Formula  Space group  Case  Functional  Remark  Result
Au4In3Sn3Sb2  R3m  +0.5% biaxial strain in the (0001) plane  DFT (r2SCAN)  -  DOS within ~0.4 eV of EF 0.410 states/eV per atom; energy difference ΔE with respect to the unstrained lattice 0.210 meV per atom; average in-plane stress (tensile positive) 0.194 GPa
rhombohedral In4SnSe8  No. 160  -1.5% uniaxial strain along [1-100]  DFT (LDA)  -  DOS within ~0.4 eV of EF 0.395 states/eV per atom
tetragonal CrGa3  No. 139  -  PET-OMat-S (machine-learned potential)  not the ground state  E_form 0.1 eV atom⁻¹
orthorhombic TiNb11  No. 71  at 4 GPa  DFT (r2SCAN)  -  average volume per atom 18 Å³/atom